{"compound": "B at the Σ7 (321)[-111] symmetric tilt grain boundary in bcc Mo", "system": "one solute atom per 0.93 nm²", "method": "DFT-r2SCAN", "remark": "this method missed its lab check", "E_seg,min (from a bulk Mo interstitial site, negative if bound) [eV]": -2.86}